compound	symmetry	method	remark	magnetization M [Bohr magnetons per atom]
orthorhombic SrCaPt	Pnma, No. 62	DFT (PBEsol)	-	0.00
orthorhombic PdGe2	Pnnm, No. 58	DFT (PBEsol)	-	0.00
Ni2Po2I	R-3m	DFT (r2SCAN)	-	0.00
TbPo	Fm-3m	DFT (r2SCAN)	4f moments left out	0.00